Computed values

crystal & space group & functional & volume [Å³ per atom] \\
\hline
LaPdAuIn & R3m & DFT-r2SCAN & 23.2 \\